Simulation summary

When Hf substituting for Ba in BaAuZn2Ga (I4mm) (1 in 5) is calculated with DFT (LDA), the density of states within about 0.4 eV of the Fermi energy is 0.435 states/eV per atom.
When a tantalum-for-zirconium substitution (TaZr) (site 2 of 3) in S3Zr2 (#163) (1 in 16) is calculated with DFT-PBEsol, the density of states within about 0.4 eV of the Fermi energy is 0.430 states/eV per atom.